Calculated properties

## FeMgCuLaO<sub>6</sub> (space group Pc, no. 7)
r²SCAN+U results
band gap pressure coefficient: -51.6 meV/GPa
calculated band gap volume deformation potential: 5.75 eV
calculated dE_g^dir/d ln V: 5.75 eV
logarithmic derivative of the magnetic moment with respect to volume: -0.20
bulk modulus −V(∂P/∂V): 111 GPa